Calculated properties

* substrate-free ZrO2 film with a thickness of 6 cation layers, cut parallel to the (001) plane of the polar Pca21 crystal, polar along c, added OH⁻/H⁺ ion pairs at 1 per 27 Å² cell, anion on the positive face and cation on the negative: HSE06 on r2SCAN+rVV10 geometries (remark: not checked against measurements; rough, as the bare film leaves this phase) reaction energy relative to the bare film per pair of charges added to the surfaces, with uptake of H2O (negative if favorable) -0.935 eV
* substrate-free Hf0.5Zr0.5O2 film with a thickness of 6 cation layers, cut parallel to the (001) plane of the polar Pca21 crystal, polar axis c, Hf and Zr in alternate planes, at -1.5% biaxial strain, with 1 × (OH⁻ added on the positive face and H⁺ added on the negative face) per 26 Å² cell: LDA on r2SCAN+rVV10 geometries (remark: not checked against measurements; rough, as the bare film leaves this phase) reaction energy relative to the bare film per pair of charges added to the surfaces, with uptake of H2O (negative if favorable) -1.328 eV
* a free-standing (001) film of 6 cation layers cut from polar orthorhombic (Pca21) HfO2, polar axis c, at +3% biaxial strain, with 1 × (OH⁻ added on the positive face and H⁺ added on the negative face) per 28 Å² cell: LDA on r2SCAN+rVV10 geometries (remark: not checked against measurements; rough, as the bare film leaves this phase) reaction energy relative to the bare film per pair of charges added to the surfaces, with uptake of H2O (negative if favorable) -0.629 eV